DFT results

| compound | space group | case | theory | result |
|---|---|---|---|---|
| rhombohedral Ge1 O3 Sn1 | R-3 | uniaxially strained by +2% along [11-20] | r2SCAN-L | hole effective mass (harmonic mean over directions) 0.553 mₑ |
| BaMoS4 | I41/a | - | GW (G0W0 from HSE06) | computed band gap Eg 2.66 eV |